Computed values

## amorphous oxide of In and Zn in the atomic ratio 1:1, Zn atom (bonded to 4 O; 2.09 Å from the defect) at an O vacancy holding one H (charge +1; as H on metal; the missing O was bonded to 2 In and 1 Zn; nearest metals In at 2.0 Å, Zn at 2.1 Å, In at 2.2 Å, In at 3.1 Å and Zn at 3.7 Å)
HSE06 on r2SCAN geometries results
remark: such values missed their lab check; a learned potential made the glass
quadrupole coupling C_Q of ⁶⁷Zn: -24.5 MHz

## gaseous HfCpMe, name: (cyclopentadienyl)(methyl)hafnium
B2GP-PLYP-D3(BJ)//ωB97X-D3(BJ) results
electronic energy of the triplet relative to the singlet: 0.14 eV

## amorphous In2O3 (a-In2O3), O atom (bonded to 3 In; to 4 In without the defect; 3.60 Å from the defect) at interstitial H (charge -1; as H on metal; nearest metals In at 1.8 Å, In at 2.2 Å, In at 2.8 Å, In at 3.4 Å and In at 3.5 Å)
LAK on r2SCAN geometries results
remark: such values missed their lab check; a learned potential made the glass; usually not the lowest form at this charge; the sign means little, as η is near 1
quadrupole coupling C_Q of ¹⁷O: 3.23 MHz

## gas-phase dissociation AsH2(OMe) → AsH2 + OCH3
CCSD(T)//ωB97X-D3(BJ) results
remark: not checked against measurements
bond dissociation energy at 0 K: 2.87 eV

## clean (110) surface of RuAl, surface Ru atom (bonded to 6 Al and 4 Ru, and to O and C of the adsorbate; 0.1 Å above the adsorbate-free surface's top heavy atom; one of 4 alike) beside intact adsorbed Cr(CO)6, surface concentration Γ = 1.00 nm⁻²
PBEsol ΔSCF on r2SCAN+rVV10 geometries results
remark: its lab check passed, but had no case like this; its calibration, in a metal, may not carry over; at best metastable, as a reacted form is lower
core-level Ru 3d5/2 binding energy (from the Fermi level, calibrated to one measured line): 278.99 eV

## AlCl(ads) on Rh(111)
rev-vdW-DF2 results
remark: this method missed its lab check on binding energies
harmonic free energy of adsorption at 10 Pa (200 °C): -2.16 eV
harmonic free energy of adsorption at 10 Pa (300 °C): -1.93 eV
harmonic free energy of adsorption at 10 Pa (400 °C): -1.69 eV

## 4H-silicon carbide [P63mc, no. 186], boron replacing carbon neighboring fluorine replacing carbon (B_C–F_C), 4H polytype, charge state +1, S = 1/2, both on quasi-cubic C sites, approximately C1 symmetry
PBEsol on HSE06 geometries results
remark: this charge is never the stable one
net spin on all the B atoms: 0.02 electrons
net spin on all the C atoms: 0.23 electrons
net spin on all the F atoms: 0.11 electrons
net spin on all the Si atoms: 0.65 electrons

## Hf0.5Zr0.5O2 (Pca2₁) doped with Ce at 6.25% of the cation sublattice, (111)-oriented film, ε = -3% (biaxial), one Hf15Zr15Ce2O64 special quasirandom structure, monodomain, x1 along the long cell axis, x3 along P referenced to fluorite
r2SCAN+rVV10 results
clamped-ion piezoelectric constant e33: 0.66 C/m²
internal-strain part of the piezoelectric constant e33: -3.08 C/m²
clamped-ion elastic constant C33: 468 GPa

## reaction Al(CH3)* + H* → Al* + CH4* on Al-terminated γ-TiAl(110)
rev-vdW-DF2 results
remark: this method puts whole depositions too far uphill
reaction energy (each species adsorbed separately): 0.98 eV

## SiO2 on Si0.75Ge0.25(001) strained to Si, O atom (bonded to 2 Si at 1.60 to 1.64 Å with an angle of 146°; 3.2 Å from the defect's centre; 0.8 Å into the amorphous SiO2 from the interface) at a Si dangling bond (backed by two Si and one Ge, a model of the Pb1 centre) (charge -1; 0.7 Å into the Si0.75Ge0.25 from the interface) in a stack
r2SCAN ΔSCF on HSE06 geometries results
remark: atoms' shifts narrowly missed their lab check; one small model of the interface; the alloy is an ordered stand-in
core-level O 1s binding-energy shift (relative to the same atom without the defect): -0.72 eV

## Ge(SH)⁻ formation through loss of neutral SH in DEA to gaseous Ge(SH)2
ωB97M-V//ωB97X-D3(BJ) results
remark: not checked against measurements
thermochemical threshold energy at 0 K: 2.32 eV

## otherwise H-covered Si(001)-2×1, band of the antisymmetric Ge-H stretch of GeH3 bonded to Ge (mixed with the antisymmetric Ge-H stretch of GeH3 bonded to Si; 2 modes per cell) at the reacting site after the step Ge2H6(g) → GeH3* + GeH3* (at neighbouring atoms of two dimers in one row (bare Si and bare Ge)), 2.4 nm² cell
PBEsol results
remark: the product may have lower forms
mean length of the stretching bonds: 1.537 Å

## amorphous SiO2 with 4.1 OH per nm², reaction [C2H3O2]* + HfCl4 → Cl* + [C2H3O2]HfCl3 at a full inhibitor layer of acetic acid (bound by AcOH + OH* → C2H3O2* + H2O; 3.4 per nm²), less one molecule per cell,, 1.45 nm² cell, gas at 10 Pa
transition-state theory on HSE06-D3(BJ)//r2SCAN+rVV10 results
remark: not checked against measurements; one patch of a glass that a learned potential made; the slab has a lower form; with estimated vibrations
log10 of the net rate per site in s⁻¹, ignoring competing reactions (150 °C): -5.1
log10 of the net rate per site in s⁻¹, ignoring competing reactions (250 °C): -3.3
log10 of the net rate per site in s⁻¹, ignoring competing reactions (350 °C): -2.9

## cobalt disilicide (CoSi2) [Fm-3m, no. 225], CaF2-type, [100] compression, all other stresses relaxed to zero
r²SCAN results
remark: past the first instability in r2SCAN
strain energy (at 14% compressive strain): 203.9 meV/atom
strain energy (at 16% compressive strain): 292.5 meV/atom
strain energy (at 18% compressive strain): 406.8 meV/atom
strain energy (at 20% compressive strain): 552.1 meV/atom
strain energy (at 22% compressive strain): 734.0 meV/atom
strain energy (at 24% compressive strain): 958.3 meV/atom

## bare Ru(0001), reaction Ru(EtCp)2 → C14H17Ru* + H* (by C-H scission; Ru(EtCp)2 = bis(ethylcyclopentadienyl)ruthenium) at a full inhibitor layer of CF3COOH (bound by CF3COOH → C2O2F3* + ½ H2; 6.3 per nm²), 1.57 nm² cell, gas at 10 Pa
transition-state theory on rev-vdW-DF2//r2SCAN+rVV10 results
remark: not checked against measurements; from a constrained structure, not a true saddle; the final products' energy is unknown; the inhibitors move aside, over an unknown barrier; with estimated vibrations
log10 of the net rate per site in s⁻¹, ignoring competing reactions (150 °C): -47.2
log10 of the net rate per site in s⁻¹, ignoring competing reactions (250 °C): -38.5
log10 of the net rate per site in s⁻¹, ignoring competing reactions (350 °C): -32.5

## amorphous InGaZnO4 (cooled at 270 K/ps), In atom (neighbours O at 2.10, 2.13, 2.14, 2.15 and 2.17 Å; nearest metal In at 3.19 Å), defect-free, quenched sample 1
r²SCAN results
remark: not checked against measurements; a learned potential made the glass
initial-state In 1s binding-energy shift (relative to its element's mean in the defect-free film): -0.04 eV